First-principles data

MACE-MPA-0 (machine-learned potential) predicts that AgRhP2O8 (C2/m) (+3% (001) biaxial strain) has an energy relative to the unstrained cell of 9.574 meV/atom and a mean in-plane stress, positive in tension of 3.792 GPa.
GAM gives ordered MgP0.5Sb1.5 (Cmc21) an elastic Debye temperature of 204.3 K.